Simulation summary

Within r2SCAN+rVV10, trigonal LiLuTe2 (P3m1) is found to have a wavenumber of the lowest optical phonon at the Γ point of 80 cm⁻¹ and an ω_max(Γ) with LO–TO splitting of 386 cm⁻¹. BaSrNBr (R-3m) was studied in r2SCAN+rVV10, where its wavenumber of the lowest optical phonon at the Γ point equals 38 cm⁻¹, its ω_max(Γ) with LO–TO splitting equals 431 cm⁻¹ and its average frequency of the IR-active modes equals 113 cm⁻¹. inverse perovskite LiBaF3 was studied in r2SCAN+rVV10, where its wavenumber of the lowest optical phonon at the Γ point equals 148 cm⁻¹ and its ω_max(Γ) with LO–TO splitting equals 511 cm⁻¹. NaSbTe2 (R-3m) was studied in r2SCAN+rVV10, where its wavenumber of the lowest optical phonon at the Γ point equals 65 cm⁻¹ and its ω_max(Γ) with LO–TO splitting equals 183 cm⁻¹. hexagonal RhH2 (P6_3mc) was studied in DFT (r2SCAN), where its wavenumber of the lowest optical phonon at the Γ point equals 56 cm⁻¹ and its maximum zone-center phonon frequency without the nonanalytic correction equals 1229 cm⁻¹. Within r2SCAN+rVV10, Rb2CaCl4 (I4/mmm) is found to have a wavenumber of the lowest optical phonon at the Γ point of 30 cm⁻¹, an ω_max(Γ) with LO–TO splitting of 353 cm⁻¹ and an average frequency of the IR-active modes of 33 cm⁻¹. LiSrSb (Pnma) was studied in r2SCAN+rVV10, where its wavenumber of the lowest optical phonon at the Γ point equals 64 cm⁻¹, its ω_max(Γ) with LO–TO splitting equals 349 cm⁻¹ and its average frequency of the IR-active modes equals 116 cm⁻¹. rhombohedral Na3IrF6 (R-3) was studied in r2SCAN+rVV10, where its wavenumber of the lowest optical phonon at the Γ point equals 106 cm⁻¹ and its ω_max(Γ) with LO–TO splitting equals 571 cm⁻¹. hexagonal Rb2Te2 (P-62m) was studied in r2SCAN+rVV10, where its wavenumber of the lowest optical phonon at the Γ point equals 27 cm⁻¹ and its ω_max(Γ) with LO–TO splitting equals 176 cm⁻¹. Within r2SCAN+rVV10, tetragonal KICl4 (I4/mcm) is found to have a wavenumber of the lowest optical phonon at the Γ point of 51 cm⁻¹ and an ω_max(Γ) with LO–TO splitting of 313 cm⁻¹. RhTeCl (C2/m) was studied in r2SCAN+rVV10, where its wavenumber of the lowest optical phonon at the Γ point equals 84 cm⁻¹ and its ω_max(Γ) with LO–TO splitting equals 258 cm⁻¹. Within r2SCAN+rVV10, orthorhombic Rb2ZrAs2 (Ibam) is found to have a wavenumber of the lowest optical phonon at the Γ point of 45 cm⁻¹ and an ω_max(Γ) with LO–TO splitting of 295 cm⁻¹. Within r2SCAN+rVV10, monoclinic Rb3TaO4 (Cm) is found to have a wavenumber of the lowest optical phonon at the Γ point of -27 cm⁻¹ and an ω_max(Γ) with LO–TO splitting of 854 cm⁻¹. Within r2SCAN+rVV10, orthorhombic Li3AlSb2 (Ibam) is found to have a wavenumber of the lowest optical phonon at the Γ point of 53 cm⁻¹ and an ω_max(Γ) with LO–TO splitting of 412 cm⁻¹. monoclinic Zn2(TeO3)Cl2 (P2_1/c) was studied in r2SCAN+D4, where its wavenumber of the lowest optical phonon at the Γ point equals 42 cm⁻¹, its ω_max(Γ) with LO–TO splitting equals 804 cm⁻¹ and its lowest principal value of static ε_r equals 6.95. Within r2SCAN+rVV10, triclinic LiBiCl4 (P-1) is found to have a wavenumber of the lowest optical phonon at the Γ point of 43 cm⁻¹, an ω_max(Γ) with LO–TO splitting of 306 cm⁻¹ and an average frequency of the IR-active modes of 96 cm⁻¹. orthorhombic MgIn2Se4 (Imma) was studied in r2SCAN+rVV10, where its wavenumber of the lowest optical phonon at the Γ point equals 42 cm⁻¹ and its ω_max(Γ) with LO–TO splitting equals 302 cm⁻¹. tetragonal Li2MoOsAl4 (P4/mmm) was studied in DFT-PBEsol, where its wavenumber of the lowest optical phonon at the Γ point equals 140 cm⁻¹, its maximum zone-center phonon frequency without the nonanalytic correction equals 462 cm⁻¹ and its rms vibrational wavenumber equals 298 cm⁻¹. BeSiF6 (R-3) was studied in r2SCAN+rVV10, where its wavenumber of the lowest optical phonon at the Γ point equals 167 cm⁻¹ and its ω_max(Γ) with LO–TO splitting equals 888 cm⁻¹. Within r2SCAN+rVV10, LaICl2 (P21/m) is found to have a wavenumber of the lowest optical phonon at the Γ point of 71 cm⁻¹, an ω_max(Γ) with LO–TO splitting of 256 cm⁻¹ and an average frequency of the IR-active modes of 128 cm⁻¹. Within r2SCAN+rVV10, CdI2-type PtO2 is found to have a wavenumber of the lowest optical phonon at the Γ point of 525 cm⁻¹, an ω_max(Γ) with LO–TO splitting of 652 cm⁻¹ and a lowest principal value of static ε_r of 3.92. Within r2SCAN+rVV10, orthorhombic LiPO3 (Ama2) is found to have a wavenumber of the lowest optical phonon at the Γ point of -32 cm⁻¹ and an ω_max(Γ) with LO–TO splitting of 1343 cm⁻¹. tetragonal CsLi2BaCl5 (P4/mmm) was studied in r2SCAN+rVV10, where its wavenumber of the lowest optical phonon at the Γ point equals 45 cm⁻¹, its ω_max(Γ) with LO–TO splitting equals 417 cm⁻¹ and its average frequency of the IR-active modes equals 100 cm⁻¹. ZnIn2Te4 (I-4) was studied in r2SCAN+rVV10, where its wavenumber of the lowest optical phonon at the Γ point equals 51 cm⁻¹ and its ω_max(Γ) with LO–TO splitting equals 194 cm⁻¹.